r2SCAN ΔSCF predicts that an O atom (neighbours Ga at 1.87 Å (which has 4 O), Zn at 1.91 Å (3 O), In at 2.18 Å (5 O), In at 2.48 Å (6 O); 2.47 Å from the defect) at an O vacancy (charge +2; the missing O was bonded to 2 In, 1 Ga and 1 Zn; nearest metals In at 2.3 Å, In at 2.3 Å, Ga at 2.3 Å, Zn at 2.4 Å and Ga at 3.6 Å) in amorphous phase of In-Ga-Zn-O with 3:2:1 cation stoichiometry (remark: not checked against measurements; a learned potential made the glass; includes a lasting rearrangement of the glass; without the cell's charged background, about 0.2 eV higher per unit of positive charge) has an O 1s binding energy relative to the average for oxygen in the defect-free film of 1.43 eV.

PBEsol ΔSCF on r2SCAN+rVV10 geometries predicts that an O atom (bonded to C, and to Zr of the surface; O-C 1.27 Å, O-surface Zr 2.22 Å) of intact adsorbed dicobalt hexacarbonyl tert-butylacetylene on clean monoclinic ZrO$_{2}$($\bar{1}$11) surface (θ = 0.75 nm⁻²) (remark: not checked against measurements; at best metastable, as a reacted form is lower) has a core-level O 1s binding-energy shift (relative to O bonded to C in gaseous CCTBA) of -3.24 eV.

LAK ΔSCF on r2SCAN geometries predicts that an O atom (neighbours Zn at 1.93 Å (which has 4 O), Zn at 1.96 Å (4 O), In at 2.17 Å (6 O), In at 2.35 Å (6 O)) in amorphous In-Zn oxide (In:Zn = 1:2) (defect-free, quenched sample 3) (remark: not checked against measurements; a learned potential made the glass) has an O 1s binding energy relative to the average for oxygen in the defect-free film of -0.15 eV.

LAK ΔSCF on r2SCAN geometries gives an O atom (bonded to 1 C at 1.30 Å, 1 Ti at 2.08 Å and 1 Zr at 2.18 Å; bonded to the added C; 1.7 Å into the monoclinic ZrO2(010) from the electrode's outer plane) at interstitial C (1.3 Å outside the electrode's outer plane) in a stack of monoclinic ZrO2(010) between TiN(001) electrodes with 5.5 more O per nm² (remark: atoms' shifts narrowly missed their lab check; one small model of the interface) an O 1s binding energy shift with respect to the same atom without the defect of 2.90 eV.

HSE06 ΔSCF on r2SCAN geometries gives an O atom (neighbours Ga at 1.89 Å (which has 4 O), Ga at 1.90 Å (4 O), Ga at 2.02 Å (4 O); 1.98 Å from the defect) at an O vacancy (charge 0; the missing O was bonded to 3 Ga; nearest metals Ga at 1.5 Å, Ga at 1.7 Å, Ga at 1.9 Å, Ga at 3.6 Å and Ga at 3.6 Å) in amorphous In-Ga-O with In:Ga = 1:5 (remark: not checked against measurements; a learned potential made the glass) an O 1s binding energy relative to the average for oxygen in the defect-free film of -0.18 eV.

RPBE ΔSCF on r2SCAN+rVV10 geometries gives an O atom (bonded to 3 Ti of the surface) of reacted acetylacetone (enol) (split into C5H7O (on Ti), O (on Ti) and H (on Ti)) on bare Ti(0001) (coverage 0.84 per nm²) (remark: not checked against measurements; other products may be lower) a core-level O 1s binding-energy shift (relative to O bonded to C in gaseous Hacac, after adding the adsorbate-free surface's work function) of -2.61 eV.

PBEsol ΔSCF on r2SCAN+rVV10 geometries gives an O atom (in C7H9MgO3; bonded to 2 O) of the adsorbed product of the step O-Mg(EtCp)* + O3 → O-Mg(EtCpO3)* (earlier: Mg(EtCp)2 binds at O-H and loses EtCp as EtCpH) on α-cristobalite SiO2(101) with 4.9 single silanols per nm² (coverage 0.61 per nm²) (remark: not checked against measurements; the product may have lower forms; less sure, as electrons probably drifted into a level that the hole pulls down) an O 1s core-level shift relative to O bonded to 2 O in gas-phase O$_{3}$ of -8.31 eV.

HSE06 ΔSCF on r2SCAN geometries gives a Ti–Si defect pair (Ti$_{Hf}$–Si$_{Hf}$) in monoclinic hafnium dioxide [P2$_{1}$/c, No. 14] (charge 0, atom: O with 1 Si at 1.69 Å and 2 Hf at 2.31 to 2.37 Å, 1.7 Å from the defect) (remark: such values missed their lab check) an O 1s XPS chemical shift vs. the equivalent site in the defect-free crystal of 0.17 eV and an O 1s XPS chemical shift vs. the mean of all oxygen sites in the defect-free crystal of 0.43 eV.

r2SCAN ΔSCF on HSE06 geometries predicts that an O atom (bonded to 3 Hf at 2.15 to 2.60 Å and 1 In at 2.18 Å; 2.3 Å from the defect's centre; 0.4 Å into the amorphous HfO2 from the interface) at an O vacancy (charge +2; at the interface) in a stack of all-amorphous HfO$_{2}$-on-In$_{2}$O$_{3}$ stack (remark: atoms' shifts narrowly missed their lab check; one small model of the interface; includes a wider rearrangement of the stack) has an O 1s binding energy shift with respect to the same atom without the defect of 0.59 eV.

HSE06 ΔSCF predicts that an O atom (bonded to 2 Si at 1.61 to 1.62 Å with an angle of 126°; 2.0 Å from the defect's centre; 5.3 Å into the amorphous SiO2 from the interface) at a Si dangling bond (backed by three O) with added F (charge 0; 4.6 Å into the amorphous SiO2 from the interface) in a stack of Si(110)–SiO$_{2}$ interface (remark: atoms' shifts narrowly missed their lab check; one small model of the interface) has an O 1s binding energy shift relative to the average inside the defect-free amorphous SiO$_{2}$ of 0.13 eV.

PBEsol ΔSCF on r2SCAN geometries predicts that substitutional Ag on the Ti site (Ag$_{Ti}$) in rutile titania [P4$_{2}$/mnm, No. 136] (charge -3, atom: O with 2 Ti at 1.82 to 1.85 Å and 1 Ag at 2.27 Å, 2.3 Å from the defect) (remark: such values missed their lab check) has a change in oxygen 1s binding energy from its perfect-crystal value of -0.21 eV.

PBEsol ΔSCF on r2SCAN geometries gives K on Sn's site next to interstitial H in alpha-SnO [P4/nmm] (charge 0, atom: O with 3 Sn at 2.14 to 2.16 Å and 1 K at 2.60 Å, 2.6 Å from the defect) (remark: such values missed their lab check) a change in oxygen 1s binding energy from its perfect-crystal value of -0.37 eV.

r2SCAN ΔSCF on r2SCAN+rVV10 geometries predicts that an O atom (in a molecule with no bond to the surface; bonded to C and Si; one of 4 alike) of intact adsorbed Si(OEt)4 on hydroxylated α-Al$_{2}$O$_{3}$(0001) (15.3 bridging OH/nm²) (θ = 0.73 nm⁻²) (remark: not checked against measurements) has a ΔBE(O 1s) vs. O bonded to C and Si in TEOS(g) of -0.53 eV, an initial-state part of the O 1s shift (relative to O bonded to C and Si in gaseous Si(OEt)4) of 0.22 eV and a final-state (screening) part of the O 1s shift (relative to O bonded to C and Si in gaseous Si(OEt)4) of -0.75 eV.

r2SCAN ΔSCF gives an O atom (neighbours Ga at 1.86 Å (which has 4 O), Zn at 1.99 Å (4 O), Zn at 2.02 Å (3 O), Zn at 2.03 Å (5 O); 2.54 Å from the defect) at an O vacancy holding one H (charge +1; as H on metal; the missing O was bonded to 1 In, 1 Ga and 2 Zn; nearest metals Zn at 1.9 Å, Zn at 2.0 Å, Ga at 2.4 Å, In at 2.4 Å and Zn at 2.9 Å) in amorphous phase of In-Ga-Zn-O with 1:3:6 cation stoichiometry (remark: not checked against measurements; a learned potential made the glass; without the cell's charged background, about 0.2 eV higher per unit of positive charge) an O 1s binding energy relative to the average for oxygen in the defect-free film of 0.72 eV.

RPBE ΔSCF on r2SCAN+rVV10 geometries gives an O atom (in CH3O; bonded to C, and to Ti of the surface) of reacted SiMe3(OMe) (split into C3H9Si (on Si and Ti) and CH3O (on Ti)) on bare TiSi$_{2}$ (001) substrate (C54 phase) (θ = 0.64 nm⁻²) (remark: not checked against measurements; the thin slab distorts; the surface is metastable, as it has a lower form; other products may be lower) a core-level O 1s binding-energy shift (relative to O bonded to C and Si in gaseous SiMe3(OMe), after adding the adsorbate-free surface's work function) of -2.79 eV.

HSE06 ΔSCF predicts that an O atom (bonded to 3 Zr at 2.06 to 2.11 Å; 3.5 Å from the defect's centre; 4.9 Å into the amorphous ZrO2 from the interface) at interstitial H (charge +1; 5.1 Å into the amorphous ZrO2 from the interface) in a stack of all-amorphous ZrO$_{2}$-on-Al$_{2}$O$_{3}$ stack (remark: atoms' shifts narrowly missed their lab check; one small model of the interface; includes a wider rearrangement of the stack) has an O 1s binding energy shift relative to the average inside the defect-free amorphous ZrO$_{2}$ of 0.13 eV.